Calculated properties

AuSrAs (P6_3/mmc, No. 194) (-1.5% (10-10) biaxial strain) was studied in HSE06+D4, where its computed band gap equals 0.00 eV.

An ultrathin sheet of ZrSe2 (uniaxial ε = -1.2% along the shortest lattice translation) was studied in PBE0@PBE, where its computed band gap equals 1.74 eV.

InAuSb2 (P3m1) was studied in HSEsol, where its computed band gap equals 0.00 eV.

Within GW (G₀W₀@PBEsol), β-GaS (P63/mmc) is found to have a computed band gap of 2.38 eV. When it is measured, the band gap is 2.5 eV.